Task: estimate the PBEsol on HSE06 geometries result for Re_Al in aluminum nitride (charge +2, spin 1, about C3v symmetry, nucleus: Al with 4 N at 1.87 to 1.96 Å, 3.22 Å from the atom with the most spin, mean of 3 alike).
Answer: aluminum-27 nuclear quadrupole coupling eQV_zz/h 6.32 MHz and integrated spin magnetization in the atom's Voronoi volume 0.015 electrons